First-principles data

Compound; System; Method; Remark; ΔE per added molecule (3.20 → 3.74 molecules/nm², ΔE < 0 favorable) [eV]; ΔE per added molecule (3.74 → 4.48 molecules/nm², ΔE < 0 favorable) [eV]
unfunctionalized TiN(100); ordered monolayer of the phosphonic acid C6H7O3P (R-PO(OH)2 → RPO3H* + ½ H2, R = phenyl); r2SCAN+rVV10 on rev-vdW-DF2 geometries; "not checked against measurements; a small difference, which magnifies errors"; -4.4; -3.1